In4Bi2SeS7 (Cm) was studied in DFT-PBEsol (remark: doubtful: the cell and its end members may not have kept one structure), where its alloy formation enthalpy from the Imma parent compounds In<sub>2</sub>BiS<sub>4</sub> and In<sub>2</sub>BiSe<sub>4</sub> equals 1.436 meV per atom.